Relaxed structures from a DFT study of interstitial O near the interface of amorphous Al2O3 on amorphous InGaZnO4

They can include metastable forms and reference structures, such as a clean host or a free molecule. Learned potentials proposed many of the starting structures, and made any amorphous part.

A periodic cell (Al52Ga20In20O159Zn20, charge -2), relaxed in r2SCAN:
271
Lattice="11 0 0 0 11 0 0 0 25.6374" pbc="T T T"
O 0.231 9.929 0.229
Ga 8.644 4.036 0.27
O 7.526 9.421 0.302
O 5.545 7.196 0.395
Zn 6.886 0.212 0.613
Zn 3.449 0.571 0.61
In 2.847 4.031 0.771
O 5.67 3.251 1.058
Ga 5.853 5.405 1.114
In 3.585 7.617 1.077
In 9.398 9.076 1.054
In 0.184 6.171 1.228
O 1.426 7.832 1.158
O 9.33 5.383 1.36
O 9.113 2.748 1.55
Zn 0.052 2.928 1.572
O 4.011 5.471 1.592
O 3.332 9.875 1.621
O 0.434 0.961 1.731
O 3.066 2.156 1.716
Zn 1.439 9.796 1.812
O 1.1 4.412 2.259
O 5.86 0.31 2.391
Ga 5.821 2.163 2.482
O 8.818 10.643 2.47
O 9.614 7.7 2.658
O 6.517 5.685 2.897
Ga 10.38 0.355 3.086
Zn 8.586 5.949 3.076
O 4.383 7.791 3.078
Zn 8.872 2.977 3.425
Ga 2.898 2.044 3.515
O 0.451 9.807 3.54
In 4.335 9.95 3.478
O 1.055 6.743 3.669
O 7.177 2.176 3.759
O 4.647 2.761 3.851
Zn 5.01 4.781 3.903
Ga 1.39 4.903 4.028
Ga 10.784 8.073 4.011
In 7.416 10.981 4.102
Zn 2.908 7.168 4.193
O 3.008 0.404 4.276
In 6.091 7.393 4.337
O 9.432 4.544 4.354
O 10.122 1.525 4.486
O 1.734 3.034 4.49
O 6.06 9.455 4.528
O 3.244 5.262 4.596
O 7.981 6.921 5.054
O 2.967 8.834 5.127
Zn 1.655 10.229 5.054
Ga 5.766 2.487 5.448
O 6.191 4.302 5.51
O 8.789 10.086 5.483
Zn 0.099 3.023 5.655
O 10.708 8.16 5.823
O 6.673 0.981 5.93
O 0.884 4.949 5.927
In 8.288 5.001 5.999
O 5.115 6.871 6.15
In 2.82 4.044 6.382
In 9.791 0.581 6.47
O 4.198 2.349 6.571
In 8.708 8.271 6.627
O 0.846 10.773 6.738
Zn 0.3 6.548 6.779
In 3.876 8.3 6.93
Zn 2.768 0.96 7.067
O 9.742 2.649 7.053
O 1.513 2.541 7.195
O 4.174 10.413 7.285
Zn 5.659 5.409 7.37
O 9.423 6.312 7.426
O 1.761 7.687 7.628
In 6.374 10.842 7.623
O 7.428 4.427 7.816
O 7.066 8.836 7.813
Ga 0.819 9.3 7.877
O 4.017 4.516 8.037
O 8.456 0.418 8.136
In 8.095 2.549 8.526
Ga 4.43 2.717 8.552
O 10.127 9.043 8.623
O 6.087 1.872 8.655
In 0.256 3.039 8.809
O 4.199 8.339 9.036
O 3.337 1.172 9.102
Zn 8.544 5.504 9.053
Ga 3.89 10.237 9.189
O 5.931 6.122 9.265
O 1.965 9.771 9.33
O 10.955 1.107 9.551
Zn 2.264 7.621 9.594
O 9.447 3.799 9.659
In 6.306 8.158 9.66
O 5.705 10.392 9.791
O 1.705 3.888 10.012
In 9.365 10.911 9.986
Zn 1.659 0.513 10.118
Ga 9.993 7.888 10.135
O 8.324 7.061 10.232
Ga 4.698 5.278 10.326
O 4.54 3.412 10.38
O 0.495 6.91 10.368
Zn 6.119 1.24 10.562
O 8.072 1.486 10.585
O 3.211 6.403 10.747
Ga 2.886 2.992 11.203
O 9.767 9.355 11.299
In 1.2 5.308 11.599
O 2.189 1.379 11.71
In 9.205 2.808 11.743
O 3.374 9.336 11.83
O 5.897 8.472 11.938
O 5.446 5.908 12.005
Zn 7.528 6.255 11.976
Ga 4.231 7.492 11.968
O 5.207 1.2 12.229
O 10.976 3.637 12.248
O 8.12 4.501 12.37
Zn 4.985 10.305 12.397
O 2.844 4.234 12.529
O 10.129 1.028 12.77
Ga 0.954 1.221 13.066
Ga 9.799 8.921 13.105
O 8.297 7.737 13.19
Ga 2.29 9.086 13.336
Zn 4.351 4.897 13.44
O 0.545 8.247 13.402
O 3.276 7.308 13.496
O 0.544 5.595 13.613
Ga 5.913 2.008 13.69
O 7.772 2.142 13.736
Ga 6.688 8.409 13.771
O 1.538 10.713 13.94
O 5.87 3.814 13.987
Al 0.072 3.964 14.049
Al 7.748 4.028 14.032
O 6.237 10.167 14.044
O 1.032 2.504 14.326
Al 0.632 6.952 14.64
O 9.484 9.9 14.601
In 9.292 1.036 14.792
O 9.439 3.751 14.805
O 7.459 5.558 14.988
O 3.132 9.193 15.087
O 5.735 7.569 15.202
Al 3.654 7.47 15.33
O 5.301 1.418 15.373
O 4.138 5.663 15.351
O 10.188 7.197 15.596
O 1.978 6.743 15.698
Al 1.971 10.385 15.709
Al 6.167 10.892 15.662
Al 5.839 5.634 15.826
O 3.077 3.392 15.856
Al 8.621 6.449 16.042
Al 1.417 2.501 16.084
O 0.666 4.249 16.075
Al 2.456 5.042 16.111
Al 9.822 8.932 16.074
O 7.809 0.258 16.201
O 2.257 0.98 16.302
O 8.169 8.208 16.338
O 10.538 1.842 16.437
Al 4.581 2.712 16.447
O 0.463 9.597 16.378
Al 9.804 3.536 16.65
O 5.757 4.043 16.765
O 5.515 9.7 16.755
Al 6.495 8.174 16.932
O 8.897 5.082 17.138
O 8.07 2.729 17.181
O 6.653 6.336 17.35
O 3.971 7.616 17.298
Al 7.296 4.236 17.625
O 2.691 10.092 17.608
Al 7.854 1.09 17.772
Al 4.181 9.285 17.835
O 2.52 5.217 17.878
O 4.266 1.894 17.957
O 1.517 2.562 18.043
Al 0.985 9.507 18.107
Al 2.604 1.009 18.159
O 10.273 3.457 18.479
Al 2.825 6.847 18.456
O 6.446 0.49 18.632
Al 10.851 1.743 18.61
Al 1.128 4.288 18.612
O 1.399 7.869 18.592
O 10.181 9.017 18.554
O 9.301 0.734 18.707
O 6.741 8.44 18.69
O 0.853 0.175 18.774
O 0.052 5.688 18.842
Al 7.181 6.747 19.15
O 7.514 4.596 19.331
Al 9.428 4.958 19.291
Al 10.678 7.36 19.278
O 8.914 6.756 19.359
Al 5.064 1.405 19.514
O 4.52 9.402 19.54
Al 9.42 10.23 19.633
Al 6.293 9.85 19.811
O 3.28 0.778 19.877
O 3.526 6.663 20.071
O 1.815 4.243 20.309
O 0.391 1.89 20.399
O 6.004 6.231 20.353
O 5.965 2.701 20.485
O 7.939 10.092 20.482
Al 0.928 0.178 20.68
O 1.933 9.688 20.747
Al 6.17 4.489 20.83
O 5.538 0.254 20.891
Al 3.676 10.271 20.936
O 9.801 4.623 21.012
O 0.094 7.394 21
O 10.387 10.354 21.049
Al 2.925 5.38 21.097
Al 4.968 7.387 21.242
Al 1.283 2.959 21.413
O 6.204 8.677 21.426
O 4.348 4.474 21.634
Al 1.618 8.15 21.742
Al 6.571 1.535 21.823
Al 0.066 5.731 21.882
O 3.557 8.405 21.953
Al 7.563 9.553 22.131
O 2.731 2.341 22.248
O 1.845 6.278 22.191
O 8.179 2.274 22.266
O 7.156 4.808 22.349
O 0.938 0.457 22.488
Al 8.858 4.255 22.511
O 0.574 3.984 22.672
O 3.748 10.826 22.748
Al 10.556 10.235 22.84
O 6.957 0.002 22.984
Al 4.083 3.36 23.037
O 9.05 9.053 22.983
O 5.356 1.974 23.145
O 9.745 5.951 23.079
O 5.061 6.72 23.062
Al 2.426 0.861 23.224
O 0.747 8.866 23.249
Al 4.093 8.123 23.602
Al 5.273 0.024 23.663
Al 6.346 5.593 23.779
Al 9.195 7.434 23.773
Al 8.726 1.785 23.894
O 7.46 7.198 24.069
O 9.962 0.503 24.163
O 9.173 3.544 24.18
O 5.262 4.155 24.219
Al 1.091 3.819 24.319
O 5.309 9.265 24.252
O 2.855 3.38 24.426
O 2.8 8.066 24.756
O 2.066 0.531 24.903
Al 5.848 2.578 24.959
Al 1.003 8.432 24.983
Al 6.525 8.283 25.083
O 7.472 1.808 25.16
O 10.252 7.658 25.228
O 5.121 0.832 25.303
O 0.396 2.56 25.321
Al 0.365 0.762 25.439
O 1.26 5.212 25.366
O 7.151 5.056 25.468

A periodic cell (Al52Ga20In20O159Zn20, charge +1, net moment 1 μB), relaxed in HSE06:
271
Lattice="11 0 0 0 11 0 0 0 25.6374" pbc="T T T"
O 7.552 9.445 0.22
O 0.257 9.899 0.216
Ga 8.234 3.737 0.332
In 2.538 3.936 0.485
O 5.637 7.157 0.593
Zn 6.893 0.208 0.675
Zn 3.529 0.55 0.682
In 9.391 9.073 1.049
Ga 5.651 5.282 1.061
O 8.924 5.318 1.083
In 3.535 7.493 1.081
O 1.359 7.703 1.122
O 5.874 3.219 1.167
In 10.907 6.123 1.191
O 3.799 5.374 1.273
O 3.035 2.204 1.647
O 9.065 2.668 1.601
Zn 10.968 2.876 1.608
O 3.322 9.791 1.565
O 0.373 0.948 1.712
Zn 1.447 9.642 1.826
O 0.896 4.454 2.192
O 5.78 0.286 2.322
O 9.636 7.528 2.511
O 8.781 10.566 2.458
Ga 5.798 2.108 2.57
O 6.338 5.567 2.847
Zn 8.394 5.792 2.943
Ga 10.348 0.283 3.072
O 4.266 7.69 3.069
Ga 2.83 2.015 3.443
Zn 8.843 2.85 3.516
O 0.385 9.716 3.48
In 4.247 9.868 3.456
O 1.041 6.701 3.693
O 7.156 2.041 3.809
O 4.588 2.66 3.88
Ga 10.728 7.966 3.946
Zn 4.974 4.67 3.984
Ga 1.335 4.859 3.973
O 2.882 0.333 4.113
In 7.356 10.902 4.123
O 9.282 4.545 4.254
Zn 2.856 7.107 4.272
In 5.986 7.322 4.287
O 1.633 2.998 4.381
O 6.006 9.378 4.391
O 10.104 1.448 4.468
O 3.192 5.177 4.57
O 7.873 6.894 4.986
Zn 1.589 10.174 5.029
O 2.949 8.823 5.123
Ga 5.681 2.401 5.508
O 6.154 4.201 5.522
O 8.73 10.063 5.478
Zn 0.118 2.957 5.683
O 10.607 8.112 5.737
O 6.544 0.867 5.928
O 0.84 4.912 5.891
In 8.226 5.002 5.947
O 5.037 6.842 6.126
In 2.77 4.041 6.385
In 9.752 0.533 6.461
In 8.629 8.226 6.55
O 4.118 2.325 6.59
Zn 0.259 6.546 6.72
O 0.804 10.742 6.721
In 3.847 8.301 6.93
O 9.716 2.589 7.022
Zn 2.72 0.945 7.126
O 1.477 2.538 7.199
O 4.128 10.399 7.296
Zn 5.618 5.4 7.382
O 9.367 6.312 7.358
O 1.715 7.705 7.611
In 6.352 10.816 7.659
O 7.412 4.432 7.777
O 7.043 8.815 7.795
Ga 0.81 9.319 7.919
O 3.979 4.5 8.007
O 8.427 0.416 8.126
In 8.077 2.551 8.481
O 6.075 1.883 8.64
Ga 4.409 2.723 8.553
O 10.123 9.066 8.649
In 0.24 3.019 8.827
Zn 8.535 5.512 9
O 4.181 8.333 9.026
O 3.327 1.176 9.135
Ga 3.873 10.231 9.188
O 5.909 6.117 9.279
O 1.962 9.781 9.355
O 10.959 1.108 9.593
O 9.418 3.784 9.613
Zn 2.251 7.616 9.577
In 6.281 8.144 9.63
O 5.69 10.377 9.78
In 9.364 10.904 9.945
O 1.691 3.892 10.003
Ga 9.982 7.898 10.135
Zn 1.659 0.513 10.177
O 8.322 7.054 10.219
O 4.535 3.437 10.367
Ga 4.696 5.297 10.371
O 0.49 6.934 10.395
Zn 6.135 1.234 10.537
O 8.087 1.472 10.58
O 3.212 6.439 10.774
Ga 2.886 3.01 11.175
O 9.749 9.369 11.297
In 1.25 5.346 11.576
In 9.174 2.838 11.69
O 2.187 1.423 11.751
O 3.376 9.374 11.878
O 5.439 5.94 12.033
Zn 7.535 6.261 11.953
Ga 4.218 7.525 11.998
O 5.885 8.49 11.958
O 5.273 1.216 12.233
O 10.92 3.744 12.156
O 8.124 4.514 12.405
Zn 5.002 10.335 12.406
O 2.866 4.257 12.495
O 10.158 1.168 12.832
Ga 0.98 1.305 13.119
Ga 9.799 8.903 13.076
O 8.298 7.736 13.209
Zn 4.363 4.893 13.44
O 0.558 8.266 13.432
Ga 2.283 9.136 13.359
O 3.266 7.366 13.54
Ga 5.958 2.037 13.684
O 0.675 5.574 13.675
O 7.806 2.203 13.812
Ga 6.691 8.434 13.753
Al 10.998 3.997 13.896
O 5.878 3.835 14.027
O 1.509 10.764 13.969
Al 7.761 4.064 14.068
O 6.256 10.181 14.076
O 1.016 2.645 14.357
O 9.495 9.926 14.55
Al 0.694 6.962 14.65
In 9.308 1.051 14.788
O 9.489 3.893 14.851
O 7.478 5.573 15.059
O 3.091 9.234 15.14
O 5.771 7.615 15.235
Al 3.659 7.52 15.341
O 5.335 1.449 15.364
O 4.147 5.713 15.365
O 10.222 7.217 15.565
Al 1.932 10.437 15.707
Al 6.197 10.93 15.671
Al 5.847 5.722 15.844
O 1.99 6.771 15.796
O 3.084 3.414 15.857
Al 8.67 6.479 16.044
Al 9.847 8.952 15.977
Al 1.403 2.545 16.112
Al 2.513 5.062 16.136
O 7.842 0.301 16.218
O 2.239 1.015 16.316
O 10.53 1.881 16.424
Al 4.628 2.774 16.387
O 0.721 4.277 16.427
O 8.239 8.237 16.39
O 0.431 9.662 16.432
Al 9.837 3.573 16.67
O 5.756 4.124 16.778
O 5.554 9.754 16.808
Al 6.551 8.229 16.949
O 8.079 2.805 17.225
O 8.942 5.156 17.218
O 3.986 7.69 17.293
O 6.681 6.411 17.385
Al 7.295 4.328 17.601
O 2.717 10.173 17.704
Al 7.924 1.144 17.769
Al 4.197 9.337 17.845
O 4.338 1.938 17.894
O 2.608 5.224 17.918
Al 2.661 1.077 18.14
O 1.537 2.541 18.11
Al 0.968 9.582 18.14
Al 2.766 6.906 18.317
Al 1.089 4.316 18.435
O 10.279 3.478 18.513
O 6.514 0.508 18.638
O 1.412 7.951 18.617
Al 10.891 1.785 18.69
O 6.791 8.509 18.733
O 10.252 9.044 18.736
O 9.337 0.779 18.762
O 0.863 0.203 18.886
O 0.081 5.733 18.869
Al 9.435 5.021 19.203
Al 7.248 6.802 19.181
O 7.48 4.76 19.307
Al 5.178 1.527 19.425
Al 10.777 7.394 19.351
O 8.99 6.823 19.508
O 4.554 9.354 19.637
Al 9.479 10.29 19.705
Al 6.392 9.969 19.79
O 3.386 0.953 19.85
O 3.488 6.747 19.933
O 1.778 4.274 20.29
O 6.124 2.755 20.386
O 5.975 6.396 20.358
O 0.396 1.921 20.498
O 7.987 10.172 20.551
Al 6.204 4.588 20.733
Al 0.94 0.233 20.758
Al 3.122 5.276 20.757
Al 4.843 7.754 20.765
O 2.114 9.865 20.847
O 5.565 0.358 20.867
O 9.685 4.58 20.938
Al 3.812 10.582 20.91
O 0.531 7.181 21.096
O 10.465 10.311 21.13
O 4.476 4.411 21.409
Al 1.292 3.026 21.455
O 6.153 8.796 21.488
Al 6.547 1.662 21.826
Al 10.892 5.617 21.774
Al 1.715 8.411 21.792
O 3.518 8.158 22.03
Al 7.555 9.617 22.165
O 8.234 2.265 22.258
O 7.174 4.814 22.283
Al 8.771 4.049 22.371
O 2.395 5.805 22.414
O 2.673 2.468 22.465
O 0.978 0.477 22.569
O 0.445 4.044 22.623
O 3.851 10.937 22.739
Al 4.073 3.489 22.941
Al 10.578 10.261 22.921
O 6.939 0.093 23.027
O 9.747 5.981 23.043
O 9.04 9.076 22.998
O 5.562 2.455 23.104
Al 2.466 0.888 23.307
O 0.763 8.874 23.272
O 2.867 5.055 23.367
O 5.056 6.419 23.48
Al 4.134 7.857 23.645
Al 6.597 5.739 23.688
Al 5.31 10.796 23.743
Al 9.252 7.467 23.773
Al 8.662 1.686 23.891
O 9.96 0.511 24.198
O 9.279 3.519 24.155
O 7.561 7.158 24.187
O 5.324 9.09 24.241
Al 0.048 3.92 24.327
O 4.029 3.359 24.74
O 2.793 7.97 24.745
O 2.14 0.527 24.958
Al 5.68 2.606 25.003
Al 1.02 8.373 25.027
O 6.666 4.608 25.081
O 5.181 0.776 25.216
O 7.472 1.942 25.18
O 10.25 7.662 25.219
Al 6.533 8.201 25.195
O 0.552 2.552 25.3
O 0.894 5.118 25.254
Al 0.435 0.73 25.496

A periodic cell (Al52Ga20In20O159Zn20, charge +1, net moment 1 μB), relaxed in HSE06:
271
Lattice="11 0 0 0 11 0 0 0 25.6374" pbc="T T T"
O 7.549 9.419 0.201
O 0.235 9.856 0.245
Ga 8.238 3.745 0.39
In 2.567 3.897 0.514
O 5.634 7.155 0.563
Zn 6.89 0.18 0.671
Zn 3.516 0.493 0.677
In 9.376 9.022 1.027
Ga 5.653 5.291 1.056
O 8.943 5.322 1.127
In 3.544 7.494 1.077
O 1.366 7.666 1.104
O 5.836 3.202 1.179
In 10.932 6.096 1.181
O 3.802 5.366 1.277
O 3.047 2.163 1.644
O 9.058 2.656 1.65
O 3.302 9.765 1.592
Zn 10.971 2.826 1.69
O 0.377 0.892 1.767
Zn 1.427 9.589 1.845
O 0.897 4.43 2.209
O 5.772 0.252 2.322
O 9.653 7.515 2.509
O 8.769 10.518 2.466
Ga 5.78 2.074 2.566
O 6.344 5.557 2.842
Zn 8.414 5.79 2.975
Ga 10.327 0.229 3.103
O 4.277 7.671 3.069
Ga 2.828 1.989 3.448
O 0.389 9.683 3.508
In 4.248 9.848 3.47
Zn 8.825 2.827 3.555
O 1.05 6.684 3.7
O 7.133 2.017 3.814
O 4.58 2.643 3.879
Zn 4.979 4.65 3.971
Ga 1.337 4.843 3.982
Ga 10.731 7.94 3.956
O 2.895 0.319 4.14
In 7.352 10.876 4.125
O 9.295 4.519 4.281
Zn 2.868 7.085 4.271
In 5.992 7.303 4.285
O 1.625 2.975 4.377
O 6.002 9.357 4.415
O 10.089 1.418 4.483
O 3.198 5.154 4.571
O 7.884 6.872 4.976
Zn 1.596 10.154 5.038
O 2.954 8.8 5.124
Ga 5.689 2.384 5.498
O 6.16 4.187 5.515
O 8.734 10.043 5.479
Zn 0.118 2.937 5.682
O 10.606 8.084 5.747
O 6.554 0.853 5.934
O 0.846 4.893 5.899
In 8.228 4.986 5.959
O 5.043 6.825 6.124
In 2.776 4.024 6.386
In 9.752 0.513 6.47
O 4.129 2.314 6.589
In 8.63 8.209 6.55
Zn 0.261 6.523 6.73
O 0.802 10.725 6.723
In 3.855 8.285 6.93
O 9.722 2.575 7.03
Zn 2.732 0.931 7.115
O 1.484 2.518 7.195
O 4.131 10.383 7.296
Zn 5.618 5.383 7.375
O 9.363 6.296 7.368
O 1.718 7.69 7.61
In 6.352 10.801 7.658
O 7.405 4.415 7.781
O 7.041 8.8 7.788
Ga 0.81 9.302 7.915
O 3.981 4.489 8.011
O 8.425 0.401 8.13
In 8.076 2.536 8.48
O 6.075 1.869 8.642
Ga 4.413 2.71 8.552
O 10.121 9.057 8.644
In 0.238 3.008 8.816
Zn 8.524 5.499 9.007
O 4.185 8.32 9.026
O 3.333 1.162 9.13
Ga 3.874 10.218 9.188
O 5.912 6.108 9.272
O 1.962 9.768 9.351
O 10.959 1.1 9.589
O 9.415 3.774 9.609
Zn 2.25 7.61 9.573
In 6.285 8.134 9.624
O 5.694 10.363 9.779
In 9.366 10.898 9.948
O 1.688 3.887 9.99
Ga 9.976 7.892 10.128
Zn 1.663 0.507 10.161
O 8.316 7.052 10.217
O 4.532 3.432 10.367
Ga 4.691 5.292 10.357
O 0.483 6.927 10.38
Zn 6.134 1.222 10.533
O 8.085 1.462 10.579
O 3.209 6.434 10.769
Ga 2.882 3.011 11.169
O 9.745 9.361 11.294
In 1.24 5.341 11.555
O 2.186 1.421 11.736
In 9.168 2.836 11.679
O 3.379 9.378 11.861
O 5.435 5.939 12.022
Zn 7.529 6.268 11.951
Ga 4.218 7.526 11.988
O 5.889 8.487 11.963
O 10.916 3.732 12.143
O 5.267 1.21 12.226
O 8.11 4.513 12.381
Zn 5.007 10.329 12.396
O 2.855 4.259 12.491
O 10.156 1.152 12.814
Ga 0.976 1.304 13.098
Ga 9.803 8.904 13.075
O 8.3 7.738 13.214
Zn 4.367 4.887 13.418
O 0.568 8.285 13.419
Ga 2.296 9.15 13.354
O 3.275 7.388 13.534
O 0.637 5.594 13.633
Ga 5.954 2.025 13.677
O 7.802 2.199 13.795
Ga 6.694 8.443 13.754
Al 10.992 4.007 13.88
O 5.871 3.825 14.013
Al 7.742 4.069 14.043
O 1.534 10.782 13.965
O 6.261 10.19 14.076
O 1.016 2.653 14.325
Al 0.697 6.97 14.623
O 9.503 9.924 14.552
In 9.301 1.038 14.763
O 9.469 3.895 14.818
O 7.469 5.592 15.026
O 3.113 9.254 15.141
O 5.772 7.633 15.242
O 4.162 5.732 15.347
Al 3.662 7.539 15.339
O 5.334 1.452 15.363
O 10.232 7.23 15.553
Al 1.955 10.459 15.704
Al 6.193 10.932 15.674
O 3.096 3.434 15.832
Al 5.854 5.747 15.836
O 1.999 6.778 15.753
Al 8.673 6.494 16.008
Al 9.866 8.961 15.986
Al 1.412 2.568 16.067
Al 2.561 5.094 16.105
O 7.841 0.308 16.213
O 2.238 1.046 16.317
O 0.72 4.311 16.333
O 10.524 1.9 16.394
Al 4.637 2.79 16.375
O 8.246 8.245 16.383
O 0.455 9.677 16.418
Al 9.754 3.554 16.622
O 5.755 4.145 16.76
O 5.552 9.756 16.814
Al 6.561 8.24 16.951
O 8.052 2.821 17.203
O 8.924 5.166 17.177
O 3.973 7.673 17.329
O 6.673 6.42 17.383
Al 7.282 4.358 17.6
O 2.74 10.208 17.694
Al 7.925 1.158 17.758
O 4.35 1.975 17.894
O 2.57 5.228 17.905
Al 4.194 9.33 17.852
Al 2.669 1.125 18.137
O 1.545 2.622 18.087
Al 0.999 9.613 18.126
Al 0.98 4.385 18.188
O 10.271 3.518 18.432
Al 2.778 6.883 18.398
O 6.521 0.531 18.634
O 1.444 7.983 18.611
O 9.349 0.824 18.749
Al 10.906 1.833 18.653
O 6.781 8.517 18.732
O 10.269 9.091 18.7
O 0.887 0.256 18.845
O 0.088 5.778 18.802
Al 9.441 5.064 19.18
Al 7.244 6.811 19.179
O 7.492 4.777 19.303
Al 10.779 7.439 19.325
Al 5.194 1.553 19.431
O 8.99 6.861 19.444
O 4.546 9.361 19.644
Al 9.488 10.325 19.683
Al 6.394 9.976 19.793
O 3.405 1.001 19.852
O 3.48 6.698 20.024
O 0.457 1.996 20.427
O 6.13 2.777 20.425
O 5.983 6.392 20.374
O 8 10.19 20.534
Al 0.948 0.301 20.721
O 1.571 4.589 20.825
Al 6.257 4.601 20.779
Al 4.855 7.764 20.786
O 2.118 9.94 20.831
O 5.585 0.371 20.861
O 9.762 4.626 20.863
Al 3.823 10.618 20.903
O 0.498 7.307 21.03
Al 3.097 5.378 21.08
O 10.476 10.374 21.105
O 4.474 4.42 21.543
O 6.174 8.807 21.463
Al 1.18 3.014 21.596
Al 0.073 5.593 21.694
Al 6.646 1.65 21.83
Al 1.682 8.496 21.759
O 3.497 8.203 22.021
Al 7.581 9.611 22.15
O 8.311 2.295 22.307
O 7.261 4.791 22.298
Al 8.977 4.132 22.4
O 0.95 0.584 22.53
O 2.635 2.517 22.548
O 0.079 3.743 22.729
O 3.845 10.982 22.729
Al 4.163 3.328 22.92
O 2.655 5.888 22.855
O 9.769 5.926 22.948
Al 10.569 10.311 22.904
O 6.965 0.079 23.008
O 1.395 6.154 23.05
O 9.069 9.057 22.962
O 5.618 2.359 23.126
Al 2.436 0.876 23.322
O 0.79 8.979 23.266
O 5.136 6.473 23.426
Al 4.125 7.847 23.631
Al 6.639 5.715 23.682
Al 9.292 7.417 23.707
Al 5.321 10.818 23.723
Al 8.675 1.72 23.952
O 9.964 0.509 24.224
O 7.612 7.13 24.186
O 5.332 9.101 24.204
O 9.217 3.524 24.351
Al 10.995 3.812 24.453
O 4.058 3.446 24.682
O 2.818 8.023 24.763
O 2.111 0.47 24.959
Al 5.697 2.599 25.036
Al 1.029 8.365 24.998
O 6.661 4.598 25.105
Al 6.536 8.182 25.142
O 5.144 0.776 25.214
O 7.449 1.881 25.227
O 10.289 7.613 25.161
O 0.94 5.016 25.271
O 0.553 2.479 25.405
Al 0.418 0.677 25.547
